Simulation summary

At the B3LYP-D4/C-PCM level, the first transition state in the aqueous cleavage of the Si-C bond of Si(OH)2F-CH2SiH3 (a cluster model of SiC or SiCO) by water (3 further explicit waters, in pure water, associative path; at this point: Si-O forms and 3 H transfers) shows a Si-C distance (bond to the leaving group) of 1.882 Å, a magnitude of the imaginary frequency of 548 cm-1, a Si-O distance (forming bond) of 1.784 Å and an angle between the forming bond and the bond to the leaving group of 92 degrees. At the B3LYP-D4/C-PCM level, the second transition state in the aqueous cleavage of the Si-C bond of Si(OH)3-CH3 (a cluster model of a low-k organosilicate) by water (3 further explicit waters, in pure water, associative path; at this point: Si-C breaks and H transfer) shows a Si-C distance (bond to the leaving group) of 2.107 Å and a magnitude of the imaginary frequency of 1314 cm-1. At the ωB97X-D3(BJ) level, the Rh(CH2CHCH2)(CO)2 + Si2H6 → RhH(CO)2 + CH2CHCH2SiH2SiH3 TS (ligand exchange, gas phase) (singlet path, step 2 of 2) shows a Si-C distance (bond that the reaction forms) of 2.09 Å and a Si-C Mayer bond order (bond that the reaction forms) of 0.77. At the ωB97X-D3(BJ) level, gaseous Si(CF3)F⁻ (doublet, anion of: fluoro(trifluoromethyl)silicon) shows a Si-C distance of 2.003 Å, a Si-F distance (center to ligand) of 1.687 Å and a C-Si-F angle of 94 degrees. At the B3LYP-D4/C-PCM level, the first transition state for Si–C bond cleavage in Si(NH2)3-CH2SiH3 (SiCN cluster model) by HF in water (3 further explicit waters, etchant at 1 mol/L, associative path; at this point: Si-F forms) shows a Si-C distance (bond to the leaving group) of 1.878 Å, a magnitude of the imaginary frequency of 149 cm-1, a Si-F distance (forming bond) of 2.333 Å and an angle between the forming bond and the bond to the leaving group of 173 degrees. At the ωB97X-D3(BJ) level, the reactant complex of the gas-phase insertion Si(CH3)3(N(CH3)2) + SiF2 → CH3N(CH3)Si(CH3)2SiF2CH3 (singlet) shows a Si-C distance (bond that the reaction breaks) of 1.86 Å, a Si-C Mayer bond order (bond that the reaction breaks) of 1.20, a Si-Si distance (bond that the reaction forms) of 3.15 Å, a Si-Si Mayer bond order (bond that the reaction forms) of 0.06, a Si-C distance (bond that the reaction forms) of 3.46 Å and a Si-C Mayer bond order (bond that the reaction forms) of 0.00. According to ωB97X-D3(BJ), gaseous SiMe3(NHtBu)⁺ (doublet, cation of: (tert-butylamino)trimethylsilane) has a Si-C distance (center to ligand) of 1.854 Å, a Si-N distance of 1.865 Å, a smallest C-Si-C angle of 113 degrees, a largest C-Si-C angle of 115 degrees, a smallest C-Si-N angle of 101 degrees and a largest C-Si-N angle of 107 degrees. According to ωB97X-D3(BJ), an intermediate complex in the gas-phase conversion of Rh(CH2CHCH2)(CO)2 and Si2H6 into Rh(SiH3)(CO)2 and SiH3CH2CHCH2 (singlet, whose only reacting bonds are the old Rh-C and the new Rh-Si) has a Si-C distance (bond that the reaction forms) of 3.22 Å and a Si-C Mayer bond order (bond that the reaction forms) of 0.00. According to ωB97X-D3(BJ), the transition state of the gas-phase reaction HfCpCl3 + SiF(OSiH3)3 → HfCl3F + Si(OSiH3)3(cyclo[CHCHCHCHCH]) (singlet path; second reactant: a molecular model of a fluoride; surface modeled: silica) has a Si-C distance (forming bond) of 2.28 Å and a Si-C Mayer bond order (forming bond) of 0.44. According to ωB97X-D3(BJ), gaseous SiMe(NMe2)2 (name: bis(dimethylamido)(methyl)silicon) has a Si-C distance (center to ligand) of 1.888 Å, a Si-N distance (center to ligand) of 1.731 Å, a smallest C-Si-N angle of 108 degrees, a largest C-Si-N angle of 114 degrees and a N-Si-N angle of 107 degrees. At the ωB97X-D3(BJ) level, gas-phase ligand exchange between SiH(CH3)3 and Si2H6 to form SiH2(CH3)2 and CH3SiH2SiH3 shows a Si-C distance (reacting bond in the first reactant) of 1.87 Å, a Si-C Mayer bond order (reacting bond in the first reactant) of 1.11, a Hirshfeld charge on the Si in the first reactant of 0.36 e, a Si-H distance (reacting bond in the second reactant) of 1.49 Å, a Si-H Mayer bond order (reacting bond in the second reactant) of 0.95 and a Hirshfeld charge on the Si at the reaction site in the second reactant of 0.2 e. At the B3LYP-D4/C-PCM level, Si(OH)3-CH2CH2SiH3 (solvent: water) (before any attack on the bond shown by the dash) shows a Si-C distance (bond to the leaving group) of 1.851 Å. At the B3LYP-D4/C-PCM level, the first transition state in the aqueous cleavage of the Si-C bond of Si(OH)F2-CH2SiH3 (a cluster model of SiC or SiCO) by water (3 further explicit waters, in pure water, associative path; at this point: Si-O forms) shows a Si-C distance (bond to the leaving group) of 1.850 Å, a magnitude of the imaginary frequency of 113 cm-1, a Si-O distance (forming bond) of 2.253 Å and an angle between the forming bond and the bond to the leaving group of 84 degrees. According to PBE0-D3(BJ), gaseous Si(CH2Ph)(NMe2)3 has a Si-C distance (centre to ligand) of 1.892 Å, a Si-N distance (centre to ligand) of 1.719 Å, an intrinsic atomic orbital charge on the central Si of 1.42 e and a Bader charge on the central Si of 3.08 e. At the B3LYP-D4/C-PCM level, the first intermediate in the aqueous cleavage of the Si-C bond of SiF3-CH(SiH3)2 (a cluster model of SiC or SiCO) by HF2⁻ (3 further explicit waters, etchant at 1 mol/L, associative path; at this point: adduct) shows a Si-C distance (bond to the leaving group) of 1.869 Å. According to ωB97X-D3(BJ), gaseous SiMeI2⁺ (singlet, cation of: diiodo(methyl)silicon) has a Si-C distance of 1.828 Å, a Si-I distance (center to ligand) of 2.316 Å, a smallest C-Si-I angle of 120 degrees, a largest C-Si-I angle of 121 degrees and a I-Si-I angle of 119 degrees. At the B3LYP-D4/C-PCM level, the first intermediate of Si–C bond scission in Si(NH2)3-CH2SiH3 (SiCN cluster model) by aqueous HF2⁻ (3 further explicit waters, etchant at 1 mol/L, associative path; at this point: adduct) shows a Si-C distance (bond to the leaving group) of 1.889 Å, a Si-F distance (new bond) of 1.733 Å and an angle between the new bond and the bond to the leaving group of 94 degrees. According to B3LYP-D4/C-PCM, the second transition state in the aqueous cleavage of the Si-C bond of Si(OH)3-CH2Cl (a cluster model of a low-k film, as made or after a plasma) by water (3 further explicit waters, in pure water, associative path; at this point: Si-C breaks and 2 H transfers) has a Si-C distance (bond to the leaving group) of 2.829 Å and a magnitude of the imaginary frequency of 314 cm-1. According to PBE0-D3(BJ), gaseous Si(iPr)Cl3 has a Si-C distance (centre to ligand) of 1.860 Å, a Si-Cl distance (centre to ligand) of 2.043 Å, an intrinsic atomic orbital charge on the central Si of 1.14 e and a Bader charge on the central Si of 2.88 e. At the ωB97X-D3(BJ) level, the reactant complex of the gas-phase insertion Si(CH3)3(N(CH3)2) + SiH2 → CH3N(CH3)Si(CH3)2SiH2CH3 (singlet) shows a Si-C distance (bond that the reaction breaks) of 1.86 Å, a Si-C Mayer bond order (bond that the reaction breaks) of 1.19, a Si-Si distance (bond that the reaction forms) of 3.08 Å, a Si-Si Mayer bond order (bond that the reaction forms) of 0.06, a Si-C distance (bond that the reaction forms) of 3.40 Å and a Si-C Mayer bond order (bond that the reaction forms) of 0.00. At the ωB97X-D3(BJ) level, gaseous SiEtF2⁻ (singlet, anion of: ethyldifluorosilicon) shows a Si-C distance (center to ligand) of 1.945 Å, a Si-F distance (center to ligand) of 1.692 Å, a C-Si-F angle of 97 degrees and a F-Si-F angle of 97 degrees. According to B3LYP-D4/C-PCM, the first transition state in the aqueous cleavage of the Si-C bond of Si(OSiH3)(OH)2-CH3 (a cluster model of a low-k organosilicate) by HF2⁻ (3 further explicit waters, etchant at 1 mol/L, associative path; at this point: Si-F forms and H transfer) has a Si-C distance (bond to the leaving group) of 1.844 Å, a magnitude of the imaginary frequency of 162 cm-1, a Si-F distance (forming bond) of 2.432 Å and an angle between the forming bond and the bond to the leaving group of 89 degrees. At the B3LYP-D4/C-PCM level, the first intermediate in the aqueous cleavage of the Si-C bond of SiF3-CH2SiH3 (a cluster model of SiC or SiCO) by water (3 further explicit waters, in pure water, associative path; at this point: adduct) shows a Si-C distance (bond to the leaving group) of 1.860 Å, a Si-O distance (new bond) of 1.747 Å and an angle between the new bond and the bond to the leaving group of 120 degrees. According to B3LYP-D4/C-PCM, the fourth transition state in the aqueous cleavage of the Si-C bond of Si(OH)F2-CH2SiH3 (a cluster model of SiC or SiCO) by HF2⁻ (3 further explicit waters, etchant at 1 mol/L, associative path; at this point: Si-C breaks and H transfer) has a Si-C distance (bond to the leaving group) of 2.181 Å and a magnitude of the imaginary frequency of 1474 cm-1.